Q: What does GGA-PBEsol give for Cu₂InGaO₄ (10-10) (space group P-3m1) (8.2 Å thick film)?
A: The calculated band gap is 0.37 eV.

Q: What does LDA give for a neutral Cu interstitial in GeSi5 (space group P-3m1) (48-atom cell, Ge-rich) (remark: doubtful: it includes the strain energy of another functional's geometry)?
A: The formation energy is 1.47 eV.

Task: estimate the r²SCAN result for PdAs₂ (001) (space group Pa-3) (8.9 Å thick film).
Answer: density of states within about 0.2 eV of the Fermi level 0.380 states/eV per atom

Q: What does r²SCAN give for a (10-10)-oriented surface of nickeline (NiAs) (15.6 Å thick film)?
A: The density of states within about 0.2 eV of the Fermi level is 0.518 states/eV per atom.